Calculated properties

* β-Si3N4(0001) with 6.0 NH2 and 6.0 NH per nm², band of the skeletal bend at C bonded to three C and Ru (mixed with the C-C stretch of CH2 bonded to two C; antisymmetric Ru-C stretch of CH bonded to two C and Ru; the lower in wavenumber of 2 such; one mode per cell) at the reacting site after the step N-H* + Ru(EtCp)(dmpd) → N-Ru(EtCp)* + Hdmpd (dmpd = 2,4-dimethylpentadienyl), 1.5 nm² cell: PBEsol (remark: not checked against measurements; the product may have lower forms) out-of-plane IR intensity per cell 0.0 km/mol